1. beta-Si3N4 (P63/m), interstitial Ir, charge +2, spin 1/2, about Ci symmetry, nucleus: N with 3 Si at 1.78 to 1.81 Å and 1 Ir at 2.26 Å, 2.26 Å from the atom with the most spin, mean of 2 alike: r²SCAN on HSE06 geometries ¹⁴N nuclear quadrupole coupling constant 0.88 MHz, N↑ − N↓ in the atom's Voronoi cell 0.001 electrons
2. wurtzite aluminium nitride (#186), complex of a N vacancy and Al-site Hf, charge +1, spin 1/2, about Cs symmetry, nucleus: N with 4 Al at 1.88 to 1.91 Å, 3.57 Å from the atom with the most spin, mean of 2 alike: r²SCAN on HSE06 geometries ¹⁴N nuclear quadrupole coupling constant 0.48 MHz, N↑ − N↓ in the atom's Voronoi cell 0.015 electrons
3. wurtzite gallium mononitride (#186), complex of F in an interstitial position and Ga-site In, charge 0, spin 1/2, about C1 symmetry, nucleus: N with 3 Ga at 1.90 to 1.99 Å and 1 F at 2.19 Å, with the most spin: r²SCAN on HSE06 geometries (remark: this charge is never the stable one) ¹⁴N nuclear quadrupole coupling constant 3.99 MHz, N↑ − N↓ in the atom's Voronoi cell 0.826 electrons